First-principles data

Q: What does one-shot HSE06 on r2SCAN+rVV10 orbitals and geometries give for an isolated slab with 6 metal-atom layers built from bulk P42/nmc Hf0.5Zr0.5O2 in the (101) orientation (indexed on a 3.6 × 3.6 × 5.2 Å cell, Hf and Zr in alternate planes, with 2 H2O taken up on each face, doped with 1 Ge for Hf per 45 Å² cell, dopants in the second cation layer at the face with the higher vacuum level before doping) (remark: the same calculation in r2SCAN+rVV10 missed its lab check)?
A: The segregation energy from the film's middle (negative if favorable) is -0.281 eV per Ge.